{"compound": "orthorhombic Cs4LiAgBi2", "space_group": "Amm2", "system": "superlattice period 2 + 2", "method": "DFT (PBE)", "effective mass of electrons [m₀]": 0.17}
{"compound": "trigonal AgGaO2", "space_group": "P3m1", "method": "DFT (PBE)", "remark": "doubtful: it includes the strain energy of another functional's geometry", "enthalpy of formation [eV/atom]": -0.85}